First-principles data

- Sn6V6Ho in P6/mmm: r2SCAN (remark: metallic, and in good metals electrons carry most of the heat) electronic heat conductivity λ_e at 300 K by the Wiedemann–Franz–Lorenz law 8.4 W m-1 K-1, B/G 1.47, speed of longitudinal sound waves 5.48 km s⁻¹, transverse elastic wave velocity v_t 3.27 km s⁻¹, average sound velocity 3.62 km s⁻¹, Debye temperature T_D 409 K, minimum lattice contribution to the thermal conductivity 0.96 W m-1 K-1
- WAl in P4/nmm: r2SCAN (remark: metallic, and in good metals electrons carry most of the heat) electronic heat conductivity λ_e at 300 K by the Wiedemann–Franz–Lorenz law 52 W m-1 K-1, B/G 1.61, speed of longitudinal sound waves 5.66 km s⁻¹, transverse elastic wave velocity v_t 3.30 km s⁻¹, average sound velocity 3.66 km s⁻¹, Debye temperature T_D 438 K, minimum lattice contribution to the thermal conductivity 1.1 W m-1 K-1
- AlInZr2 in P4/mmm: r2SCAN (remark: metallic, and in good metals electrons carry most of the heat) electronic heat conductivity λ_e at 300 K by the Wiedemann–Franz–Lorenz law 35 W m-1 K-1, B/G 1.84, speed of longitudinal sound waves 5.24 km s⁻¹, transverse elastic wave velocity v_t 2.94 km s⁻¹, average sound velocity 3.27 km s⁻¹, Debye temperature T_D 356 K, minimum lattice contribution to the thermal conductivity 0.82 W m-1 K-1
- Ti3GeN in Cmcm: r2SCAN (remark: metallic, and in good metals electrons carry most of the heat) electronic heat conductivity λ_e at 300 K by the Wiedemann–Franz–Lorenz law 24 W m-1 K-1, B/G 1.69, speed of longitudinal sound waves 7.50 km s⁻¹, transverse elastic wave velocity v_t 4.31 km s⁻¹, average sound velocity 4.79 km s⁻¹, Debye temperature T_D 601 K, minimum lattice contribution to the thermal conductivity 1.6 W m-1 K-1
- PtRhTa in Imm2: r2SCAN (remark: metallic, and in good metals electrons carry most of the heat) electronic heat conductivity λ_e at 300 K by the Wiedemann–Franz–Lorenz law 35 W m-1 K-1, B/G 2.91, speed of longitudinal sound waves 4.73 km s⁻¹, transverse elastic wave velocity v_t 2.30 km s⁻¹, average sound velocity 2.58 km s⁻¹, Debye temperature T_D 308 K, minimum lattice contribution to the thermal conductivity 0.84 W m-1 K-1
- Ir2ZrSi in Cmcm: r2SCAN (remark: metallic, and in good metals electrons carry most of the heat) electronic heat conductivity λ_e at 300 K by the Wiedemann–Franz–Lorenz law 14 W m-1 K-1, B/G 2.42, speed of longitudinal sound waves 5.33 km s⁻¹, transverse elastic wave velocity v_t 2.75 km s⁻¹, average sound velocity 3.08 km s⁻¹, Debye temperature T_D 368 K, minimum lattice contribution to the thermal conductivity 0.97 W m-1 K-1
- L12 PtPd3: r2SCAN (remark: metallic, and in good metals electrons carry most of the heat) electronic heat conductivity λ_e at 300 K by the Wiedemann–Franz–Lorenz law 68 W m-1 K-1, B/G 3.32, speed of longitudinal sound waves 4.47 km s⁻¹, transverse elastic wave velocity v_t 2.07 km s⁻¹, average sound velocity 2.34 km s⁻¹, Debye temperature T_D 282 K, minimum lattice contribution to the thermal conductivity 0.79 W m-1 K-1
- Zn2AgRu in P4/mmm: r2SCAN (remark: metallic, and in good metals electrons carry most of the heat) electronic heat conductivity λ_e at 300 K by the Wiedemann–Franz–Lorenz law 110 W m-1 K-1, B/G 2.28, speed of longitudinal sound waves 5.05 km s⁻¹, transverse elastic wave velocity v_t 2.66 km s⁻¹, average sound velocity 2.97 km s⁻¹, Debye temperature T_D 365 K, minimum lattice contribution to the thermal conductivity 0.98 W m-1 K-1
- SnPtGe in F-43m: r2SCAN (remark: metallic, and in good metals electrons carry most of the heat) electronic heat conductivity λ_e at 300 K by the Wiedemann–Franz–Lorenz law 39 W m-1 K-1, B/G 6.05, speed of longitudinal sound waves 3.69 km s⁻¹, transverse elastic wave velocity v_t 1.36 km s⁻¹, average sound velocity 1.54 km s⁻¹, Debye temperature T_D 168 K, minimum lattice contribution to the thermal conductivity 0.48 W m-1 K-1
- Y2SbTe in P4/mmm: r2SCAN+rVV10 (remark: metallic, and in good metals electrons carry most of the heat) electronic thermal conductivity at 300 K from the Wiedemann–Franz law (r2SCAN) 31 W m-1 K-1, B/G 1.71, speed of longitudinal sound waves 4.47 km s⁻¹, transverse elastic wave velocity v_t 2.56 km s⁻¹, average sound velocity 2.84 km s⁻¹, Debye temperature T_D 275 K, minimum lattice contribution to the thermal conductivity 0.56 W m-1 K-1
- PtIrMgSc in P4mm: r2SCAN (remark: metallic, and in good metals electrons carry most of the heat) electronic heat conductivity λ_e at 300 K by the Wiedemann–Franz–Lorenz law 68 W m-1 K-1, B/G 2.11, speed of longitudinal sound waves 4.63 km s⁻¹, transverse elastic wave velocity v_t 2.49 km s⁻¹, average sound velocity 2.78 km s⁻¹, Debye temperature T_D 329 K, minimum lattice contribution to the thermal conductivity 0.84 W m-1 K-1
- ZrCuGeAs in P4/nmm: r2SCAN (remark: metallic, and in good metals electrons carry most of the heat) electronic heat conductivity λ_e at 300 K by the Wiedemann–Franz–Lorenz law 42 W m-1 K-1, B/G 1.94, speed of longitudinal sound waves 5.32 km s⁻¹, transverse elastic wave velocity v_t 2.94 km s⁻¹, average sound velocity 3.28 km s⁻¹, Debye temperature T_D 382 K, minimum lattice contribution to the thermal conductivity 0.96 W m-1 K-1
- ZnRhSc2 in P4/mmm: r2SCAN (remark: metallic, and in good metals electrons carry most of the heat) electronic heat conductivity λ_e at 300 K by the Wiedemann–Franz–Lorenz law 46 W m-1 K-1, B/G 2.35, speed of longitudinal sound waves 5.24 km s⁻¹, transverse elastic wave velocity v_t 2.73 km s⁻¹, average sound velocity 3.06 km s⁻¹, Debye temperature T_D 350 K, minimum lattice contribution to the thermal conductivity 0.88 W m-1 K-1
- CuAl2Se4 in I-42m: r2SCAN (remark: metallic, and in good metals electrons carry most of the heat) electronic heat conductivity λ_e at 300 K by the Wiedemann–Franz–Lorenz law 13 W m-1 K-1, B/G 2.16, speed of longitudinal sound waves 4.00 km s⁻¹, transverse elastic wave velocity v_t 2.14 km s⁻¹, average sound velocity 2.39 km s⁻¹, Debye temperature T_D 249 K, minimum lattice contribution to the thermal conductivity 0.56 W m-1 K-1
- SnZn2Sc in P4/mmm: r2SCAN (remark: metallic, and in good metals electrons carry most of the heat) electronic heat conductivity λ_e at 300 K by the Wiedemann–Franz–Lorenz law 69 W m-1 K-1, B/G 1.48, speed of longitudinal sound waves 4.85 km s⁻¹, transverse elastic wave velocity v_t 2.89 km s⁻¹, average sound velocity 3.20 km s⁻¹, Debye temperature T_D 362 K, minimum lattice contribution to the thermal conductivity 0.85 W m-1 K-1
- Cu2YSi2 in I4/mmm: r2SCAN (remark: metallic, and in good metals electrons carry most of the heat) electronic heat conductivity λ_e at 300 K by the Wiedemann–Franz–Lorenz law 74 W m-1 K-1, B/G 1.57, speed of longitudinal sound waves 6.31 km s⁻¹, transverse elastic wave velocity v_t 3.70 km s⁻¹, average sound velocity 4.11 km s⁻¹, Debye temperature T_D 490 K, minimum lattice contribution to the thermal conductivity 1.2 W m-1 K-1
- ZnZrGe2 in P4/nmm: r2SCAN (remark: metallic, and in good metals electrons carry most of the heat) electronic heat conductivity λ_e at 300 K by the Wiedemann–Franz–Lorenz law 28 W m-1 K-1, B/G 1.56, speed of longitudinal sound waves 5.34 km s⁻¹, transverse elastic wave velocity v_t 3.13 km s⁻¹, average sound velocity 3.47 km s⁻¹, Debye temperature T_D 401 K, minimum lattice contribution to the thermal conductivity 0.97 W m-1 K-1
- WTa in Pm-3m: r2SCAN (remark: metallic, and in good metals electrons carry most of the heat) electronic heat conductivity λ_e at 300 K by the Wiedemann–Franz–Lorenz law 110 W m-1 K-1, B/G 3.58, speed of longitudinal sound waves 4.43 km s⁻¹, transverse elastic wave velocity v_t 2.00 km s⁻¹, average sound velocity 2.25 km s⁻¹, Debye temperature T_D 262 K, minimum lattice contribution to the thermal conductivity 0.71 W m-1 K-1
- Sc4P3Se in Cmmm: r2SCAN (remark: metallic, and in good metals electrons carry most of the heat) electronic heat conductivity λ_e at 300 K by the Wiedemann–Franz–Lorenz law 50 W m-1 K-1, B/G 1.42, speed of longitudinal sound waves 7.14 km s⁻¹, transverse elastic wave velocity v_t 4.31 km s⁻¹, average sound velocity 4.76 km s⁻¹, Debye temperature T_D 530 K, minimum lattice contribution to the thermal conductivity 1.2 W m-1 K-1
- AuCa in Cmcm: r2SCAN (remark: metallic, and in good metals electrons carry most of the heat) electronic heat conductivity λ_e at 300 K by the Wiedemann–Franz–Lorenz law 49 W m-1 K-1, B/G 2.66, speed of longitudinal sound waves 3.20 km s⁻¹, transverse elastic wave velocity v_t 1.60 km s⁻¹, average sound velocity 1.79 km s⁻¹, Debye temperature T_D 182 K, minimum lattice contribution to the thermal conductivity 0.41 W m-1 K-1
- MgSi in Cmcm: r2SCAN (remark: metallic, and in good metals electrons carry most of the heat) electronic heat conductivity λ_e at 300 K by the Wiedemann–Franz–Lorenz law 37 W m-1 K-1, B/G 3.56, speed of longitudinal sound waves 6.31 km s⁻¹, transverse elastic wave velocity v_t 2.85 km s⁻¹, average sound velocity 3.22 km s⁻¹, Debye temperature T_D 362 K, minimum lattice contribution to the thermal conductivity 0.95 W m-1 K-1
- RuCoLaB2 in I-4m2: r2SCAN (remark: metallic, and in good metals electrons carry most of the heat) electronic heat conductivity λ_e at 300 K by the Wiedemann–Franz–Lorenz law 26 W m-1 K-1, B/G 1.96, speed of longitudinal sound waves 5.51 km s⁻¹, transverse elastic wave velocity v_t 3.04 km s⁻¹, average sound velocity 3.39 km s⁻¹, Debye temperature T_D 413 K, minimum lattice contribution to the thermal conductivity 1.1 W m-1 K-1
- Mo4W3 in I4/mmm: r2SCAN (remark: metallic, and in good metals electrons carry most of the heat) electronic heat conductivity λ_e at 300 K by the Wiedemann–Franz–Lorenz law 110 W m-1 K-1, B/G 2.07, speed of longitudinal sound waves 5.85 km s⁻¹, transverse elastic wave velocity v_t 3.17 km s⁻¹, average sound velocity 3.54 km s⁻¹, Debye temperature T_D 420 K, minimum lattice contribution to the thermal conductivity 1.1 W m-1 K-1
- Sr2AgGa in Amm2: r2SCAN (remark: metallic, and in good metals electrons carry most of the heat) electronic heat conductivity λ_e at 300 K by the Wiedemann–Franz–Lorenz law 17 W m-1 K-1, B/G 2.54, speed of longitudinal sound waves 3.14 km s⁻¹, transverse elastic wave velocity v_t 1.60 km s⁻¹, average sound velocity 1.79 km s⁻¹, Debye temperature T_D 169 K, minimum lattice contribution to the thermal conductivity 0.35 W m-1 K-1